DFT results

## HfTi2HgC2Bi in R3m
r²SCAN results
E_form: -0.7 eV/atom

## In2SiO5 in P-1
HSE06 results
E_form: -2.1 eV/atom

## FeWO4 in Cmmm
r2SCAN+U results
E_form: -2.0 eV/atom
experiment: FeWO4 (P2/c): formation enthalpy -1.9951 eV/atom (298 K)

## BaZr16C12O8 in R-3m
r²SCAN results
E_form: -1.9 eV/atom